At the PBEsol with the coupling to phonons level, ZnTi3N2 (No. 194) shows a Sommerfeld coefficient of 6.66 mJ/(mol K²).
At the PBEsol with the coupling to phonons level, Sc8C2N3 (No. 12) shows a Sommerfeld coefficient of 11.23 mJ/(mol K²).
According to PBEsol with the coupling to phonons, YCuAs2 (No. 129) has a Sommerfeld coefficient of 2.88 mJ/(mol K²).
At the PBEsol with the coupling to phonons level, beta-strontium disilicide shows a Sommerfeld coefficient of 2.74 mJ/(mol K²).
At the PBEsol with the coupling to phonons level, ZrTi3N4 (No. 221) shows a Sommerfeld coefficient of 13.75 mJ/(mol K²).
At the PBEsol with the coupling to phonons level, TcSi (P213) shows a Sommerfeld coefficient of 4.77 mJ/(mol K²).
According to PBEsol with the coupling to phonons, HfZrCu2Ga2 (No. 187) has a Sommerfeld coefficient of 4.68 mJ/(mol K²).
At the PBEsol with the coupling to phonons level, YPt2In (No. 194) shows a Sommerfeld coefficient of 8.25 mJ/(mol K²).